compound & space group & functional & formation energy from the elements [eV/atom] \\
\hline
Ga2 In1 S1 Se1 Te1 & Cm & r2SCAN+D3(BJ) & -0.6 \\
Ru1 Te1 Ti1 & F$\bar{4}$3m & DFT (PBEsol) & -0.6 \\
In4 N2 P1 Sb1 & P$\bar{4}$m2 & DFT (PBEsol) & 0.2 \\
Ga1 Mo2 Ti1 & P4/mmm & DFT (PBEsol) & -0.2 \\
Al3 As4 Ga1 & Pmm2 & WC & -0.4 \\
Cu1 Pd1 Sn2 & Fm$\bar{3}$m & DFT (PBEsol) & -0.1 \\
Ba1 P1 Pt3 & P4mm & r2SCAN meta-GGA & -0.8 \\
As1 Cl6 Mg1 Rb1 & P312 & BEEF-vdW & -1.5 \\